Computed values

Calculations on Pt5InAl4 (space group P4/mmm) (on the lattice of Rh5InAl4) with LDA yield a mean density of states in a window of roughly ±0.2 eV centred on E$_{F}$ of 0.303 states/eV per atom.
With HSE06, we obtain for tetragonal Ga$_{5}$CuHf (space group P4/mmm, #123) a minimum optical phonon frequency ω$_{min}$ at the Γ point (imaginary modes negative) of 81.26 cm-1.